Calculated properties

BiS3Si in R-3 by optB86b-vdW -> net moment 0.0 μB/atom
CsGa3Se5 in P21/c, spin-restricted by r2SCAN+rVV10 -> density 4.55 g/cm³, cohesive energy 3.52 eV/atom